{"compound": "W on Hf's site near the interface of amorphous HfO2 on monolayer WS2", "system": "2.2 Å into the amorphous HfO2 from interface 1, at a site bonded to 7 O", "method": "HSE06+D3(BJ)", "remark": "one site in one model; one charge is only metastable; the defect moves or rebonds away from this site; this method missed its lab check; includes rebonding", "vertical level above valence band of monolayer WS2 (charge -2 to -1) [eV]": 2.17, "relaxation energy after the vertical transition (charge -2 to -1) [eV]": 0.69, "mass-weighted displacement ΔQ between the charge states (-1/-2) [amu^½ Å]": 4.8}